Computed values

According to r²SCAN, Fe3CoGa [R-3m] has a mean atomic volume of 12 Å³ per atom.
At the r²SCAN level, the (221) surface of Hf3Zr6O [Cmc21] shows a surface energy σ of 1.9 J m-2.